Calculations on the (001) Pd₆Au₃In₂Sb surface in #71 (film thickness 12.9 Å) with DFT-r2SCAN yield a workfunction of 4.78 eV.

Calculations on the (101̄0) Y₄PdZn₂Al surface in #166 (film thickness 7.2 Å) with SOGGA yield a workfunction of 3.21 eV.

With mTASK, we obtain for the (112̄0) PdAl₄Si surface in #166 (film thickness 4.2 Å) a workfunction of 4.29 eV.

Calculations on the (110) Mg₂Sc₃Cu surface in #123 (film thickness 9.2 Å) with DFT-HSE06 yield a workfunction of 3.41 eV.